Relaxed structures from a DFT study of interstitial Na at the threading mixed (a+c) dislocation in AlN (P63mc)

They can include metastable forms and reference structures, such as a clean host or a free molecule. Learned potentials proposed many of the starting structures, and made any amorphous part.

The defect in the dipole's cell (Al336N336Na, charge -3), relaxed in r2SCAN:
673
Lattice="18.421 -18.8895 1.8583 18.7425 18.8895 -2.6399 0 0 9.9566" pbc="T T T"
N 21.308 8.99 -1.509
N 22.901 11.654 -1.512
Al 27.478 7.23 -1.373
N 19.833 11.716 -1.387
N 16.697 11.795 -1.441
Al 25.932 9.846 -1.24
Al 13.463 9.995 -1.222
N 21.613 14.381 -1.228
N 18.564 14.453 -1.162
Al 24.436 7.193 -1.063
Al 26.079 4.547 -1.034
Al 15.096 7.242 -1.026
Al 22.872 9.869 -0.975
Al 16.629 9.97 -0.951
Al 24.465 12.516 -0.984
N 15.446 14.614 -1.039
Al 18.246 7.243 -0.891
Al 21.363 7.208 -0.904
Al 19.775 9.914 -0.873
Al 15.132 12.769 -0.901
Al 16.825 4.542 -0.813
Al 19.952 4.533 -0.78
Al 23.04 4.513 -0.847
Al 21.41 12.577 -0.782
N 17.411 17.232 -0.848
Al 31.411 1.137 -0.651
Al 24.85 1.828 -0.705
Al 18.294 12.641 -0.742
Al 34.544 1.1 -0.578
Al 18.667 1.838 -0.596
Al 21.757 1.825 -0.627
Al 29.566 -0.598 -0.53
Al 20.138 15.307 -0.506
Al 17.082 15.405 -0.46
Al 28.327 -3.606 -0.151
N 31.919 4.722 -0.215
Al 18.987 18.053 -0.183
Al 9.451 0.458 -0.062
Al 33.415 3.714 -0.045
N 7.093 4.396 -0.018
Al 6.574 0.782 0.078
Al 3.525 0.879 0.103
Al 13.166 -3.675 0.249
Al 30.181 -6.228 0.289
N 8.809 7.049 0.262
Al 5.433 3.535 0.402
N 28.997 4.628 0.386
N 10.345 9.818 0.356
N 10.376 4.254 0.464
N 27.444 7.235 0.509
Al 8.623 3.431 0.6
N 11.956 7.099 0.608
N 25.899 9.871 0.645
Al 11.756 -6.375 0.733
N 8.729 -4.675 0.663
Al 7.175 6.187 0.683
N 13.505 9.951 0.698
N 7.173 -7.285 0.823
Al 30.587 3.831 0.753
N 26.066 4.537 0.848
N 24.419 7.199 0.825
N 13.673 4.417 0.944
Al 29.026 6.375 0.943
N 15.118 7.21 0.888
N 22.855 9.884 0.918
N 24.423 12.556 0.904
Al 10.244 -9.028 1.008
Al 10.276 -3.877 1.028
N 23.046 4.504 1.047
Al 10.357 6.12 1.009
N 18.264 7.226 1.015
N 21.366 7.205 0.993
N 16.659 9.947 0.96
N 19.78 9.915 1.028
N 15.167 12.726 1.022
N 27.939 1.918 1.068
N 16.846 4.513 1.096
N 19.968 4.518 1.122
Al 11.919 8.979 1.121
Al 27.47 8.987 1.075
N 21.39 12.602 1.117
Al 8.742 -6.424 1.234
N 5.851 -4.583 1.205
N 32.81 -1.464 1.243
N 31.401 1.402 1.237
N 24.858 1.812 1.194
N 18.302 12.649 1.167
N 29.584 -0.613 1.34
N 34.55 1.144 1.318
N 12.497 1.62 1.323
N 15.595 1.778 1.302
N 18.684 1.817 1.306
N 21.772 1.809 1.273
Al 25.989 6.32 1.33
Al 13.48 11.832 1.256
N 26.633 -0.862 1.422
Al 27.651 3.708 1.402
Al 13.549 6.276 1.387
Al 24.408 8.971 1.397
Al 15.053 9.059 1.431
N 20.127 15.35 1.391
N 17.14 15.446 1.424
N 7.82 -1.975 1.523
N 20.483 -0.894 1.501
N 23.558 -0.899 1.461
Al 12.152 3.454 1.524
N 4.774 -1.834 1.647
N 11.32 -1.329 1.641
N 14.336 -0.982 1.635
N 17.41 -0.902 1.555
Al 24.624 3.617 1.633
Al 16.701 6.341 1.583
Al 19.83 6.326 1.633
Al 22.928 6.301 1.552
Al 18.205 9.037 1.588
Al 21.326 8.995 1.573
Al 22.916 11.646 1.576
Al 16.675 11.75 1.626
N 22.331 -14.389 1.725
N 19.188 -3.598 1.731
N 22.251 -3.61 1.678
N 25.323 -3.602 1.687
N 28.412 -3.536 1.738
N 1.721 -1.768 1.734
Al 15.313 3.603 1.702
Al 21.545 3.617 1.74
Al 19.828 11.699 1.69
N 18.969 18.102 1.711
N 19.227 -14.313 1.758
N 20.888 -6.313 1.844
N 23.989 -6.337 1.84
Al 7.404 -3.753 1.762
Al 34.408 -0.671 1.776
Al 31.352 -0.509 1.848
N 9.422 0.487 1.8
Al 26.469 0.964 1.827
Al 18.441 3.633 1.762
N 33.399 3.806 1.826
N 16.161 -14.251 1.93
N 24.058 -11.758 1.911
N 20.921 -11.683 1.876
N 22.511 -9.031 1.903
N 27.115 -6.325 1.936
N 16.143 -3.619 1.862
Al 32.416 -3.265 1.88
Al 23.359 0.915 1.901
Al 29.537 1.277 1.883
Al 18.572 14.424 1.924
Al 21.606 14.36 1.859
Al 15.58 14.5 1.909
Al 18.878 -17.934 2.01
N 17.827 -11.632 1.997
N 25.643 -9.074 1.988
N 19.404 -8.986 1.956
N 17.811 -6.295 1.957
Al 4.433 -3.642 2.027
N 6.582 0.819 1.967
N 3.544 0.909 2.001
Al 14.12 0.851 2.005
Al 17.183 0.916 1.977
Al 20.265 0.919 1.95
N 16.329 -8.963 2.148
N 13.14 -3.751 2.113
Al 22.061 -1.795 2.138
Al 25.152 -1.779 2.113
Al 28.261 -1.708 2.088
Al 33.039 2.027 2.082
Al 20.74 -15.283 2.246
N 14.759 -6.332 2.198
N 30.274 -6.315 2.194
Al 18.986 -1.788 2.187
Al 11.18 0.53 2.182
Al 20.44 17.095 2.174
Al 17.399 17.19 2.25
Al 17.681 -15.213 2.344
N 14.77 -11.581 2.285
Al 20.751 -4.504 2.343
Al 23.829 -4.513 2.324
Al 15.928 -1.81 2.279
Al 6.375 -1.015 2.31
N 5.454 3.569 2.308
Al 22.458 -12.621 2.426
Al 17.704 -4.495 2.445
Al 26.939 -4.479 2.383
Al 12.894 -1.962 2.406
Al 9.496 -1.479 2.35
Al 3.295 -0.912 2.388
Al 19.366 -12.566 2.474
Al 24.066 -9.95 2.519
Al 20.956 -9.903 2.504
N 13.255 -8.967 2.478
Al 19.369 -7.196 2.514
Al 22.454 -7.222 2.451
Al 25.576 -7.234 2.503
Al 30.1 -4.406 2.542
N 8.64 3.436 2.492
N 30.447 3.7 2.536
Al 17.88 -9.872 2.634
N 11.706 -6.341 2.611
N 7.194 6.199 2.59
Al 16.306 -12.525 2.68
N 11.72 -11.597 2.709
Al 27.201 -9.994 2.687
Al 16.324 -7.193 2.703
Al 28.711 -7.201 2.703
Al 14.701 -4.545 2.663
Al 8.205 1.599 2.662
Al 5.131 1.745 2.683
Al 2.059 1.821 2.707
N 10.152 -3.659 2.796
N 28.965 6.33 2.823
Al 14.83 -9.843 2.911
N 10.197 -9 2.888
Al 31.963 4.618 2.87
N 10.407 6.109 2.931
Al 13.284 -7.209 3.034
Al 7.091 4.365 3.047
N 11.954 8.943 3.037
N 27.423 8.96 2.958
Al 13.301 -12.465 3.097
N 8.69 -6.367 3.112
Al 11.704 -4.557 3.125
N 25.933 6.29 3.217
N 13.529 11.801 3.167
Al 11.779 -9.863 3.301
N 27.546 3.635 3.272
N 13.581 6.247 3.298
Al 8.779 7.056 3.325
N 15.084 9.038 3.344
N 24.372 8.955 3.286
N 12.139 3.453 3.418
N 22.887 6.279 3.448
Al 10.321 9.849 3.421
Al 10.259 -7.259 3.48
N 24.555 3.581 3.527
Al 10.409 4.294 3.546
Al 29.137 4.558 3.517
N 16.703 6.318 3.49
N 19.81 6.306 3.535
N 18.216 9.025 3.493
N 21.311 8.988 3.47
N 16.724 11.748 3.536
N 22.903 11.653 3.466
N 7.309 -3.665 3.627
N 34.442 -0.583 3.634
N 15.295 3.574 3.609
N 21.496 3.587 3.64
Al 27.497 7.203 3.603
N 19.842 11.712 3.59
N 32.684 -3.14 3.728
N 31.386 -0.464 3.7
N 26.398 0.922 3.733
N 29.471 1.207 3.747
N 18.409 3.604 3.667
Al 11.937 7.133 3.669
Al 25.94 9.836 3.738
Al 8.851 -4.635 3.781
N 23.299 0.879 3.802
Al 13.467 9.988 3.761
N 18.573 14.449 3.825
N 21.615 14.381 3.752
N 15.572 14.457 3.79
N 18.896 -17.904 3.912
Al 7.223 -7.273 3.921
N 4.38 -3.593 3.917
N 14.095 0.811 3.9
N 17.147 0.879 3.876
N 20.217 0.886 3.851
Al 26.092 4.544 3.946
Al 24.442 7.191 3.916
N 22.015 -1.827 4.038
N 25.11 -1.81 4.014
N 28.242 -1.731 3.991
N 33.045 2.084 3.952
Al 13.648 4.471 4.005
Al 15.097 7.236 3.954
Al 16.641 9.946 4.044
Al 22.875 9.867 4.004
Al 24.468 12.513 3.994
N 20.756 -15.254 4.146
N 18.941 -1.823 4.085
N 11.161 0.556 4.056
Al 23.042 4.513 4.131
Al 18.25 7.235 4.091
Al 21.365 7.206 4.075
Al 19.778 9.911 4.106
Al 15.156 12.689 4.117
N 20.462 17.122 4.075
N 17.4 17.218 4.147
N 17.686 -15.176 4.233
N 20.707 -4.53 4.239
N 23.785 -4.542 4.223
N 15.885 -1.851 4.174
N 9.441 -1.375 4.25
Al 32.859 -1.369 4.196
N 6.326 -0.958 4.21
Al 27.887 1.961 4.202
Al 16.825 4.539 4.166
Al 19.954 4.531 4.2
Al 18.3 12.632 4.236
Al 21.413 12.577 4.198
N 22.463 -12.601 4.326
Al 5.867 -4.606 4.304
N 17.654 -4.526 4.336
N 26.874 -4.515 4.274
N 12.875 -2.02 4.283
N 3.257 -0.861 4.285
Al 31.343 1.328 4.292
Al 24.839 1.828 4.275
N 19.361 -12.544 4.367
N 24.061 -9.954 4.423
N 20.94 -9.898 4.401
N 25.554 -7.261 4.412
N 19.334 -7.207 4.407
N 22.427 -7.236 4.352
N 29.924 -4.561 4.387
Al 29.65 -0.607 4.441
Al 34.545 1.102 4.43
Al 12.5 1.695 4.393
Al 15.581 1.813 4.377
Al 18.667 1.837 4.383
Al 21.755 1.823 4.352
N 17.854 -9.863 4.524
N 14.635 -4.583 4.545
Al 23.555 -0.884 4.54
Al 26.648 -0.846 4.5
Al 20.137 15.307 4.479
Al 17.06 15.381 4.53
Al 17.408 -16.98 4.639
N 16.292 -12.492 4.564
N 27.207 -10.021 4.597
N 28.69 -7.274 4.606
N 16.274 -7.208 4.59
Al 7.765 -2.048 4.624
Al 17.4 -0.877 4.634
Al 20.473 -0.878 4.579
N 8.159 1.662 4.552
N 5.098 1.792 4.58
N 2.03 1.866 4.604
Al 4.743 -1.865 4.726
Al 11.291 -1.207 4.738
Al 14.326 -0.937 4.712
N 31.857 4.695 4.731
Al 22.345 -14.416 4.801
Al 19.254 -14.35 4.845
N 14.787 -9.849 4.795
Al 19.183 -3.584 4.812
Al 22.245 -3.598 4.755
Al 25.325 -3.591 4.757
Al 28.466 -3.572 4.812
Al 18.974 18.049 4.791
N 13.224 -7.236 4.917
Al 20.887 -6.302 4.923
Al 23.985 -6.323 4.913
Al 16.145 -3.595 4.949
Al 9.452 0.458 4.917
Al 33.394 3.739 4.938
Al 16.209 -14.293 5.025
N 13.25 -12.48 4.967
Al 24.052 -11.763 4.982
Al 20.933 -11.695 4.956
Al 19.415 -8.985 5.038
Al 22.509 -9.026 4.978
Al 17.819 -6.286 5.042
Al 27.109 -6.297 5.008
N 11.615 -4.637 4.992
N 7.092 4.395 4.96
Al 17.857 -11.649 5.084
Al 25.63 -9.06 5.056
Al 6.574 0.782 5.056
Al 3.525 0.879 5.083
N 11.73 -9.885 5.183
Al 16.352 -8.969 5.239
Al 30.225 -6.2 5.231
Al 13.166 -3.677 5.228
N 8.807 7.047 5.238
Al 14.779 -6.317 5.294
N 10.34 9.813 5.326
Al 14.816 -11.619 5.386
N 10.2 -7.291 5.359
Al 5.432 3.535 5.38
N 10.375 4.253 5.442
N 29.046 4.554 5.377
N 27.453 7.214 5.479
Al 13.295 -8.99 5.573
N 8.73 -4.679 5.641
Al 8.623 3.43 5.578
N 11.954 7.098 5.585
N 25.903 9.864 5.622
Al 11.757 -6.379 5.712
Al 32.423 -3.369 5.676
Al 7.174 6.186 5.66
N 13.493 9.951 5.679
Al 11.782 -11.641 5.818
N 7.177 -7.291 5.802
N 26.086 4.52 5.83
N 24.426 7.193 5.804
Al 30.622 3.682 5.869
N 13.673 4.418 5.922
Al 29.034 6.326 5.905
N 15.117 7.214 5.868
N 22.856 9.882 5.896
N 24.422 12.553 5.882
Al 10.25 -9.037 5.988
Al 10.277 -3.881 6.006
N 32.839 -1.463 6.042
N 23.051 4.502 6.025
Al 10.356 6.118 5.986
N 18.263 7.232 5.996
N 21.367 7.205 5.972
Al 27.474 8.971 6.048
N 19.778 9.919 6.007
N 16.651 9.965 5.952
N 15.106 12.739 6.004
N 31.233 1.845 6.067
N 27.955 1.864 6.096
N 16.846 4.515 6.074
N 19.969 4.519 6.101
Al 11.913 8.977 6.1
N 21.385 12.602 6.096
N 18.29 12.654 6.141
Al 8.744 -6.428 6.212
N 5.853 -4.585 6.184
N 24.858 1.805 6.176
Al 13.453 11.85 6.233
N 29.668 -0.693 6.335
N 34.504 1.15 6.32
N 12.497 1.62 6.301
N 15.595 1.778 6.28
N 18.684 1.818 6.285
N 21.771 1.808 6.252
Al 25.999 6.308 6.307
N 23.554 -0.9 6.438
N 26.628 -0.872 6.399
Al 27.676 3.67 6.388
Al 13.548 6.278 6.365
Al 24.411 8.967 6.374
Al 15.048 9.07 6.409
N 20.103 15.349 6.375
N 17.081 15.457 6.424
N 17.395 -16.922 6.534
N 7.82 -1.976 6.502
N 17.41 -0.901 6.533
N 20.481 -0.893 6.478
Al 12.152 3.454 6.502
Al 22.93 6.3 6.53
N 4.774 -1.835 6.626
N 11.32 -1.329 6.62
N 14.336 -0.982 6.613
Al 24.63 3.612 6.61
Al 16.7 6.345 6.562
Al 19.829 6.329 6.611
Al 18.197 9.05 6.567
Al 21.324 8.997 6.55
Al 22.913 11.646 6.554
Al 16.632 11.813 6.604
N 22.329 -14.39 6.703
N 19.224 -14.313 6.738
Al 7.405 -3.755 6.741
N 19.185 -3.599 6.708
N 22.242 -3.611 6.654
N 25.296 -3.608 6.655
N 28.328 -3.566 6.698
Al 34.338 -0.693 6.732
Al 15.313 3.604 6.68
Al 18.441 3.634 6.74
Al 21.547 3.617 6.718
Al 19.816 11.705 6.667
N 18.973 18.11 6.684
N 20.885 -6.314 6.823
N 23.984 -6.341 6.82
N 16.141 -3.619 6.84
N 9.421 0.486 6.779
Al 26.468 0.948 6.813
Al 29.631 1.139 6.823
N 33.378 3.843 6.82
Al 21.591 14.361 6.836
N 16.156 -14.243 6.91
N 24.056 -11.761 6.889
N 20.92 -11.684 6.854
N 19.402 -8.986 6.934
N 22.508 -9.033 6.881
N 17.809 -6.296 6.935
N 27.1 -6.336 6.923
N 6.58 0.818 6.945
Al 20.264 0.919 6.929
Al 23.358 0.913 6.88
Al 18.524 14.424 6.896
Al 18.877 -17.938 6.991
N 17.825 -11.631 6.975
N 25.638 -9.08 6.965
Al 4.433 -3.643 7.007
N 31.207 -3.339 7.009
Al 28.236 -1.736 7.038
Al 31.239 -1.496 7.019
N 3.539 0.908 6.98
Al 14.12 0.851 6.983
Al 17.183 0.917 6.955
Al 32.945 2.056 7.021
Al 15.335 14.905 6.991
N 16.324 -8.967 7.127
N 30.256 -6.329 7.131
N 13.139 -3.752 7.092
Al 22.057 -1.796 7.114
Al 25.141 -1.787 7.084
Al 20.436 17.096 7.15
Al 20.738 -15.283 7.225
N 14.756 -6.333 7.177
Al 18.985 -1.788 7.165
Al 11.179 0.53 7.16
Al 17.407 17.207 7.205
Al 17.674 -15.213 7.323
N 14.759 -11.591 7.267
Al 20.745 -4.504 7.321
Al 23.81 -4.517 7.3
Al 15.927 -1.81 7.257
Al 9.496 -1.481 7.329
Al 6.375 -1.016 7.288
N 5.452 3.567 7.285
Al 22.456 -12.623 7.404
Al 22.449 -7.225 7.43
Al 17.702 -4.496 7.423
Al 26.876 -4.492 7.35
Al 12.894 -1.962 7.383
Al 3.293 -0.913 7.367
Al 19.363 -12.566 7.452
Al 24.063 -9.954 7.497
Al 20.953 -9.904 7.482
N 13.25 -8.97 7.456
Al 19.367 -7.197 7.492
Al 25.565 -7.245 7.485
Al 29.903 -4.481 7.481
N 8.639 3.435 7.47
Al 17.878 -9.872 7.612
N 11.704 -6.342 7.59
Al 14.7 -4.546 7.641
Al 8.204 1.598 7.64
N 7.191 6.194 7.567
Al 16.304 -12.521 7.66
N 11.713 -11.603 7.692
Al 27.198 -9.998 7.662
Al 16.322 -7.195 7.681
Al 28.706 -7.214 7.68
Al 5.128 1.743 7.661
Al 2.05 1.819 7.684
N 30.432 3.85 7.652
N 10.149 -3.66 7.774
N 28.933 6.386 7.786
Al 14.824 -9.849 7.888
N 10.196 -9.004 7.867
Al 31.969 4.69 7.878
N 10.406 6.106 7.909
N 27.413 8.978 7.934
Al 13.282 -7.211 8.012
Al 7.09 4.362 8.025
N 11.952 8.936 8.018
Al 13.282 -12.499 8.065
N 8.688 -6.368 8.09
Al 11.702 -4.558 8.104
N 25.928 6.293 8.198
N 13.498 11.816 8.154
Al 11.776 -9.87 8.283
N 27.538 3.641 8.254
N 13.582 6.247 8.276
Al 8.777 7.048 8.303
N 15.079 9.046 8.32
N 24.369 8.957 8.264
N 12.14 3.453 8.396
N 22.884 6.279 8.425
Al 10.313 9.826 8.405
Al 10.257 -7.262 8.459
N 24.551 3.579 8.504
Al 10.41 4.292 8.525
Al 29.071 4.647 8.488
N 16.702 6.322 8.468
N 19.807 6.309 8.512
N 18.208 9.039 8.472
N 7.305 -3.666 8.605
N 34.421 -0.585 8.62
N 15.296 3.575 8.587
N 18.408 3.605 8.644
N 21.495 3.588 8.618
Al 11.938 7.13 8.648
N 26.419 0.918 8.715
N 29.557 1.18 8.721
Al 8.849 -4.636 8.76
N 31.372 -0.738 8.781
N 20.218 0.887 8.829
N 23.304 0.881 8.781
N 18.88 -17.904 8.891
Al 7.223 -7.278 8.898
N 4.372 -3.594 8.896
N 14.095 0.812 8.878
N 17.147 0.88 8.854
N 33 2.045 8.917
N 22.009 -1.826 9.015
N 25.094 -1.812 8.99
N 28.211 -1.761 8.957
N 11.161 0.556 9.034
Al 13.649 4.471 8.983
N 20.752 -15.255 9.124
N 18.939 -1.821 9.063
Al 27.932 1.967 9.129
N 17.677 -15.175 9.211
N 20.698 -4.53 9.217
N 23.758 -4.545 9.201
N 15.884 -1.85 9.152
N 9.441 -1.375 9.228
N 6.325 -0.959 9.189
N 22.462 -12.604 9.304
N 19.36 -12.544 9.345
N 22.423 -7.239 9.331
N 29.68 -4.696 9.319
Al 5.862 -4.607 9.282
N 17.652 -4.524 9.314
N 26.788 -4.532 9.252
N 12.875 -2.018 9.26
Al 32.977 -1.535 9.299
N 3.256 -0.861 9.263
N 24.058 -9.958 9.402
N 20.939 -9.899 9.379
N 25.543 -7.273 9.392
N 19.333 -7.207 9.386
Al 12.5 1.695 9.371
Al 15.581 1.814 9.355
N 16.295 -12.484 9.544
N 17.855 -9.86 9.502
N 14.634 -4.58 9.523
Na 31.061 -3.101 9.514
Al 23.546 -0.881 9.519
Al 26.627 -0.851 9.482
N 8.158 1.662 9.53
Al 17.382 -16.981 9.614
N 27.201 -10.034 9.575
N 28.674 -7.318 9.588
N 16.276 -7.203 9.568
Al 7.764 -2.048 9.602
Al 17.399 -0.876 9.612
Al 20.47 -0.876 9.558
N 5.098 1.792 9.558
N 2.03 1.868 9.581
Al 22.23 -3.596 9.736
Al 25.278 -3.588 9.746
Al 4.741 -1.865 9.704
Al 11.291 -1.207 9.716
Al 14.326 -0.936 9.69
Al 19.249 -14.351 9.822
Al 22.343 -14.418 9.779
N 14.791 -9.833 9.771
Al 19.179 -3.582 9.791
N 13.254 -12.437 9.942
Al 20.932 -11.697 9.934
N 13.224 -7.23 9.895
Al 20.886 -6.302 9.901
Al 23.98 -6.325 9.891
Al 16.144 -3.594 9.927
Al 16.206 -14.285 10.001
Al 24.051 -11.766 9.96
Al 25.627 -9.067 10.035
Al 19.417 -8.984 10.017
Al 22.508 -9.027 9.957
Al 17.819 -6.283 10.02
Al 27.103 -6.312 9.978
N 11.614 -4.634 9.97
Al 17.861 -11.646 10.063
N 11.727 -9.868 10.163
Al 16.356 -8.962 10.216
N 10.198 -7.283 10.337
Al 14.78 -6.314 10.271
Al 14.823 -11.599 10.357
Al 13.297 -8.982 10.551
Al 11.771 -11.624 10.784
N 17.393 -16.92 11.508
